Calculated properties

| formula | space group | system | functional | remark | result |
|---|---|---|---|---|---|
| amorphous GeS2 | - | reaction S-S + H2O → S-OH + H-S of one molecule with one S-S bond, lowest found in a search over such bonds | rev-vdW-DF2 on r2SCAN+rVV10 geometries | the same calculation in r2SCAN+rVV10 missed its lab check on reaction energies; a learned potential made the glass | reaction energy (from the free gas and the empty glass, negative if favourable) 0.59 eV |
| one Mg atom on a free-standing trigonal-prismatic (1H) WSe2 monolayer with two adjacent Se top-bottom pairs missing | - | - | HSE06+rVV10 on r2SCAN+rVV10 geometries | not checked against measurements; a trap on the path costs more to leave; leaving the opening costs more | barrier to pass through the sheet from where it lands 1.82 eV |
| the gas-phase reaction CHCCHCCO → CHCCCCO + H | - | - | a collision-limit estimate on r2SCAN-D4//PBE0-D3(BJ) with Lindemann falloff | not checked against measurements | log10 of an upper bound on the rate constant in s⁻¹ (300 °C, in 100 Pa of N2) -11.6 |
| α-cristobalite SiO2(101) with 4.9 single silanols per nm² | - | etch step (*O)SiF(CH3)2 + HF(g) + H2O(g) → *OH + H2O(g) + SiF2(CH3)2(g) (HF breaking the last Si-O back bond, with H2O as the proton's relay), 1.63 nm² cell | HSE06-D3(BJ)//r2SCAN+rVV10 with a ωB97M-V cluster correction | r2SCAN+rVV10 missed its lab check on barriers | activation barrier (from the adsorbed state) 0.89 eV; transition-state energy (relative to the separated reactants) -0.36 eV; reverse barrier (from the adsorbed products) 0.84 eV; overall barrier (largest rise from any state to a later one, desorption included) 1.30 eV |
| one Sn adatom at the triangular-microfaceted B step of the Ti(0001) surface | - | - | DFT-PBEsol | the adatom is metastable, as it's lower once it enters or rearranges the surface | distance to the nearest Ti atom (at the step's foot) 2.72 Å; magnitude of its Hirshfeld spin moment (at the step's foot) 0.00 μB |
| amorphous In-Zn mixed oxide with a molar In-to-Zn ratio of 5:1 | - | In atom (bonded to 5 O; 3.74 Å from the defect) at interstitial H (charge -1; as a hydroxyl; nearest metals Zn at 2.5 Å, In at 2.7 Å, In at 2.9 Å, In at 2.9 Å and In at 3.1 Å) | DFT-r2SCAN | such values missed their lab check, which had only other elements; a learned potential made the glass; it may ionize in a larger cell; metals trap two of the electrons, and in HSE06 such forms are almost never as stable as charge +1; includes a lasting rearrangement of the glass | quadrupole coupling C_Q of ¹¹⁵In 232 MHz; field-gradient asymmetry η 0.66 |
| isolated Rh adatom at a close-packed step edge of Nb(110) | - | - | transition-state theory on RPBE with PBEsol's prefactor | the same calculation in r2SCAN+rVV10 missed its lab check on barriers; the slab's magnetism may be an artefact; the prefactor is assumed, and may be tenfold off | rate per path of descending the step by exchange (25 °C) 13 s⁻¹; rate per path of descending the step by exchange (100 °C) 2100 s⁻¹; rate per path of descending the step by exchange (250 °C) 740000 s⁻¹; rate per path of descending the step by exchange (400 °C) 1.9e+07 s⁻¹ |
| amorphous In-Ga-Zn oxide (In:Ga:Zn = 1:4:1) | - | O atom (bonded to 3 Ga; 2.59 Å from the defect) at an O vacancy holding one H (charge -1; as H on metal; the missing O was bonded to 1 In and 3 Ga; nearest metals Ga at 1.8 Å, Ga at 2.0 Å, In at 2.5 Å, Ga at 2.5 Å and Ga at 3.1 Å) | DFT-r2SCAN | such values missed their lab check; a learned potential made the glass; metals trap two of the electrons, and in HSE06 such forms are almost never as stable as charge +1 | quadrupole coupling C_Q of ¹⁷O 5.20 MHz; field-gradient asymmetry η 0.20 |
| clean (100) surface of copper | - | C atom (bonded to 3 H and N; one of 4 alike) of intact adsorbed SiMe2(NMe2)2, adsorbed at an areal density of 0.99/nm² | r2SCAN+rVV10 | - | shortest bond length C-H 1.09 Å; longest bond length C-H 1.10 Å; bond length C-N 1.48 Å; height above the adsorbate-free surface's top heavy atom 2.8 Å |
| amorphous indium gallium zinc oxide with an atomic ratio of In:Ga:Zn = 3:2:1 | - | O atom (bonded to 2 In, 1 Ga and 1 Zn; 2.47 Å from the defect) at interstitial H (charge +1; as a hydroxyl; nearest metals Ga at 2.4 Å, Ga at 2.6 Å, Ga at 2.6 Å, In at 2.6 Å and In at 2.9 Å) | DFT-r2SCAN | not checked against measurements; a learned potential made the glass; without the cell's charged background, about 0.2 eV higher per unit of positive charge; with the core hole its sign may differ | initial-state O 1s binding-energy shift (relative to its element's mean in the defect-free film) 0.27 eV; initial-state O 1s binding-energy shift (relative to the same atom without the defect) 0.07 eV |
| amorphous In-Ga oxide (In:Ga = 1:1) | - | O atom (bonded to 3 Ga; 3.01 Å from the defect) at an O vacancy (charge 0; the missing O was bonded to 1 In and 2 Ga; nearest metals Ga at 1.5 Å, In at 1.6 Å, Ga at 2.6 Å, Ga at 3.3 Å and In at 3.4 Å) | DFT-r2SCAN | such values missed their lab check; a learned potential made the glass | quadrupole coupling C_Q of ¹⁷O 6.29 MHz; field-gradient asymmetry η 0.64 |
| gaseous Zn(OiPr)2 | - | name: diisopropoxozinc | binary-encounter-Bethe (BEB) theory on G0W0 levels//ωB97X-D3(BJ) | not checked against measurements | electron-impact ionization rate coefficient (Maxwellian electrons, kT = 2 eV) 4.2e-16 m³/s; electron-impact ionization rate coefficient (Maxwellian electrons, kT = 3 eV) 3.7e-15 m³/s; electron-impact ionization rate coefficient (Maxwellian electrons, kT = 5 eV) 2.6e-14 m³/s; electron-impact ionization rate coefficient (Maxwellian electrons, kT = 10 eV) 1.5e-13 m³/s |
| one Ag adatom at the triangular-microfaceted B step of the Hf(0001) surface | - | - | DFT-PBEsol | the same calculation in r2SCAN+rVV10 missed its lab check on barriers | hopping barrier on the upper terrace 0.103 eV; hopping barrier along the step's foot 0.291 eV; barrier for descending the step by a hop, from its upper edge 0.702 eV; Ehrlich-Schwoebel barrier by a hop (descent saddle less terrace saddle) 0.674 eV; barrier for descending the step by exchange, from its upper edge 0.675 eV; Ehrlich-Schwoebel barrier by exchange (descent saddle less terrace saddle) 0.648 eV |
| amorphous In-Ga-Zn oxide (In:Ga:Zn = 3:1:1) | - | Zn atom (bonded to 4 O; 2.76 Å from the defect) at interstitial H (charge -1; as a hydroxyl; nearest metals Ga at 2.5 Å, In at 2.6 Å, In at 2.7 Å, Zn at 2.8 Å and In at 2.8 Å) | LAK on r2SCAN geometries | such values missed their lab check; a learned potential made the glass; it may ionize in a larger cell; metals trap two of the electrons, and in HSE06 such forms are almost never as stable as charge +1 | quadrupole coupling C_Q of ⁶⁷Zn -20.3 MHz |
| α-Al2O3 | R-3c | Hg on Al's site, charge 0, spin 1/2, about C1 symmetry, nucleus: O with 4 Al at 1.84 to 2.00 Å, 6.01 Å from the atom with the most spin | DD-PBE0 on HSE06 geometries | - | isotropic ¹⁷O hyperfine coupling a -6.73 MHz; axial ¹⁷O hyperfine coupling b (A∥ = a + 2b) -3.48 MHz; quadrupole coupling eQVzz/h of ¹⁷O 2.16 MHz; net spin on the atom (in its Voronoi cell) 0.019 electrons |
| the reaction Rh(hfac)(CO)2(g) + 3/4 Al(CH3)3(g) → Rh(s) + 3/4 Al(hfac)(CH3)2(g) + 1/2 CF3CHO(g) + 1/2 C2H4(g) + 2 CO(g) | - | hfac: hexafluoroacetylacetonate | rev-vdW-DF2 | this method missed its lab check, putting depositions too far uphill | electronic reaction energy 0.35 eV; reaction free energy with each gas at 1 bar (200 °C) -1.11 eV; reaction free energy with each gas at 1 bar (300 °C) -1.39 eV; reaction free energy with each gas at 1 bar (400 °C) -1.67 eV |
| MoN | Pnma | dissolved Zn, rich limits set by the pure elements or spontaneous vacancies, ignoring other compounds | PBEsol on r2SCAN geometries | not checked against measurements; the perfect host can distort, which makes this less sure; this route is in doubt | equilibrium activation energy of diffusion as an interstitial, from its most stable site (Mo-rich) 7.57 eV; equilibrium activation energy of diffusion as an interstitial, from its most stable site (N-rich) 8.64 eV |
| a single Mg adatom on monolayer 1T-ZrS2 | - | - | transition-state theory on HSE06//r2SCAN+rVV10 with r2SCAN+rVV10's prefactor | the same calculation in r2SCAN+rVV10 missed its lab check on barriers; the program warned about an electronic state; may depend on the cell and k-mesh | rate per path of hopping in the easiest direction (25 °C) 10 s⁻¹; rate per path of hopping in the easiest direction (100 °C) 2400 s⁻¹; rate per path of hopping in the easiest direction (250 °C) 1.2e+06 s⁻¹; rate per path of hopping in the easiest direction (400 °C) 3.8e+07 s⁻¹ |
| GeO2/Ge(001) stack (structure 2) | - | Ge atom (bonded to 1 F at 1.73 Å, 2 O at 1.75 Å and 1 Ge at 2.43 Å; bonded to the added F; 0.9 Å into the amorphous GeO2 from the interface) at a Ge dangling bond (backed by two O and one Ge) with added F (charge 0; 1.7 Å into the amorphous GeO2 from the interface) in a stack | PBEsol ΔSCF on HSE06 geometries | atoms' shifts narrowly missed their lab check; one small model of the interface | core-level Ge 2p binding-energy shift (relative to the same atom without the defect) 0.33 eV; initial-state part of the Ge 2p shift (relative to the same atom without the defect) 0.16 eV; final-state (screening) part of the Ge 2p shift (relative to the same atom without the defect) 0.17 eV |
| amorphous In-Ga oxide (In:Ga = 1:2) | - | Ga atom (bonded to 4 O; 2.88 Å from the defect) at an O vacancy (charge 0; the missing O was bonded to 3 Ga; nearest metals Ga at 1.6 Å, Ga at 1.7 Å, Ga at 2.3 Å, Ga at 2.9 Å and Ga at 3.1 Å) | HSE06 on r2SCAN geometries | such values missed their lab check; a learned potential made the glass | quadrupole coupling C_Q of ⁷¹Ga -20.6 MHz |
| m-zirconium(IV) oxide | - | Se_O center, 3-fold Zr-coordinated O site, mean distance 2.09 Å, total magnetic moment 0 μB for q = 0 and 1 μB for q = -1 | DFT-HSE06 | such energies were too low in their lab check | vertical photoionization energy (electron release from charge -1) 1.07 eV |
| baddeleyite-type hafnium(IV) oxide | - | H_i-O_i pair, net spin moment: 1 μB for charge -2, 0 μB for charge -3, metastable defect configuration for charge -3 | HISS | one charge is never the lowest (negative U); the pair isn't bound at some charges; one vibration describes it poorly; the host also self-traps holes; such barriers missed their lab check, and real ones can be far lower | classical capture barrier from the configuration-coordinate curves (hole capture at charge -3) 0.83 eV |
| ordered In0.75Al0.25As | P-43m, #215 | Sr_Al center, ordered alloy | DD-RSH-CAM | this method missed its lab check on levels | emission width at 300 K (electron capture at charge 0) 0.19 eV |
| zirconium boride | P6/mmm, #191 | Os_i center | DFT-r2SCAN | not checked against measurements; may not be converged with the cell's size; it pushes an atom of B off its site | solution energy (against bulk Os) 9.28 eV |
| amorphous indium gallium zinc oxide with an atomic ratio of In:Ga:Zn = 5:1:6 | - | In atom (with a share of the trapped electrons; neighbours O at 2.09, 2.10 and 2.17 Å; nearest metal Zn at 2.82 Å; 4.02 Å from the defect) at interstitial H (charge -1; as a hydroxyl; nearest metals Zn at 2.2 Å, Zn at 2.4 Å, In at 2.5 Å, Zn at 2.7 Å and In at 2.7 Å) | DFT-r2SCAN | a learned potential made the glass; it may ionize in a larger cell; metals trap two of the electrons, and in HSE06 such forms are almost never as stable as charge +1 | gain of s electrons in the atom's sphere (relative to the same atom without the defect) 0.21 |
| amorphous Ga-Zn mixed oxide with a molar Ga-to-Zn ratio of 1:2 | - | Zn atom (bonded to 4 O; 2.89 Å from the defect) at interstitial H (charge -1; as H on metal; nearest metals Zn at 1.6 Å, Zn at 2.0 Å, Zn at 2.7 Å, Zn at 2.9 Å and Zn at 3.0 Å) | DFT-r2SCAN | such values missed their lab check; a learned potential made the glass; usually not the lowest form at this charge; includes a lasting rearrangement of the glass | quadrupole coupling C_Q of ⁶⁷Zn 23.1 MHz; field-gradient asymmetry η 0.81 |
| surface of amorphous InGaZnO4, initially clean, with HCl adsorbed at an areal density of 6.0 nm⁻² | - | surface unit cell of 1.16 nm² | r2SCAN+rVV10 | a rebuilt layer, which a real surface needn't reach; from a provisional projection; one patch of a glass that a learned potential made | mean ICOHP of the intact back bonds to O after the modification (surface Ga bonded to 1 Cl of the added atoms) -6.13 eV |
| gaseous InMe2(iPr) | - | name: isopropyldimethylindium | binary-encounter-Bethe (BEB) theory on Hartree-Fock orbitals with an ωB97M-V threshold | this method missed its lab check | peak total electron-impact ionization cross section 18.6 Å² |
| reaction Ni(EtCp)2* → Ni(cyclo[C(CHCH3)CHCHCHCH])(EtCp)* + H* on Ni/Si-terminated NiSi(111) precovered with 1.3 (EtCp) per nm² | - | 1.54 nm² surface supercell | harmonic transition-state theory on optB88-vdW//rev-vdW-DF2 | the same calculation in rev-vdW-DF2 missed its lab check on clean surfaces' barriers | log10 of the forward rate constant in s⁻¹ (200 °C) 6.3; log10 of the forward rate constant in s⁻¹ (300 °C) 7.6; log10 of the forward rate constant in s⁻¹ (400 °C) 8.6; log10 of the backward rate constant in s⁻¹ (300 °C, per site at unit coverages) -2.6 |
| free-standing (101) slab of tetragonal (P42/nmc) ZrO2 with 6 cation layers | - | indexed with a 3.6 × 3.6 × 5.2 Å unit cell, 1×2 lateral cell, unpassivated faces, 2 La at Zr sites plus 1 vacant O site per 91 Å² cell, dopants in the outermost cation layer | r2SCAN+rVV10 | not checked against measurements | solution energy (taking up hexagonal La2O3 and giving off monoclinic ZrO2) -1.341 eV per La; change on doping in the vacuum-level step (face near the dopants minus far face) -0.67 eV |
| clean Si(001)-(2×1) under +1.5% biaxial strain | - | reaction Bi (second layer) + Si (top layer) → Bi (top layer) + Si (second layer) (direct exchange between the top two layers; the two bonded atoms swap places directly, with no adatom or vacancy to help), surface cell area 2.44 nm² | transition-state theory on RPBE//r2SCAN+rVV10 | not checked against measurements; a bare dimer is flat rather than buckled in some state; on this stretched face a flat dimer may be lower | log10 of the rate constant of crossing the barrier in s⁻¹ (from an intermediate, 400 °C) 7.5; log10 of the rate constant of crossing the barrier in s⁻¹ (from an intermediate, 600 °C) 8.7; log10 of the rate constant of crossing the barrier in s⁻¹ (from an intermediate, 800 °C) 9.5; log10 of the rate constant of crossing the barrier in s⁻¹ (from an intermediate, 1000 °C) 10.1 |
| aqueous Ta-O scission with HCl as the etching species (TaO(OH)2-OTaO(OH)2 cluster for Ta2O5) | - | explicit solvation by 3 extra waters, 1 molar etchant in preassociated form, bond from metal to entering group formed first | LC-ωPBE-D3(BJ)/SMD//B3LYP-D4 | this method missed its lab check; the change with temperature is unreliable; rough, as its top isn't a saddle; the metal has fewer neighbors than in many solids, so may react far more easily than its film; the metal may hold too few waters; ωB97M-V's barriers on metals are below measured ones; forms with a further bridge, which can be much lower, were left out | log10 of the Eyring rate per bond in s⁻¹ (80 °C, 1 mol/L of preassociated etchant) 2.8 |